Simulation summary

Compound, Space group, Case, Method, Remark, Binding energy of interstitial iodine to the vacancy excluding ZPE (positive for attraction) [eV], "Eb(I–vacancy) for interstitial I (positive = bound, incl. r²SCAN ZPE) [eV]"
TiAlN2, I41/amd, "I trapped at a vacancy of Ti, I next to 6 N and 3 Ti, one Al atom moved from its own site to a site of Ti", PBEsol on rescaled r2SCAN geometries, "not checked against measurements; the small cell strains the interstitial, raising its energy; the lone vacancy reconstructs, with one Al atom moved from its own site to a site of Ti", 4.71, 4.72